Within LDA, In4Cu4Pb3Mg3 in Cm (Cm configuration, 38% heteroatomic pairs) (remark: doubtful: it includes the strain energy of another functional's geometry) is found to have an E_rel (reference: C2/m ordering, 100% unlike pairs) of 15.47 meV per atom.